Calculations on BiO(IO3) (space group Pca2_1) (wavelength: 1064) with at 1064 nm, r2SCAN carried to HSE06's gap by Miller's rule yield a maximum phase-matched d_eff at 1064 nm of 5.10 pm/V, a nonlinear optical figure of merit d²/n³ for phase matching at 1064 nm of 2.26 pm²/V², a powder SHG coefficient at 1064 nm of 7.82 pm/V and a maximum second-order NLO coefficient d with the second harmonic co-polarized with the 1064 nm pump of 13.36 pm/V.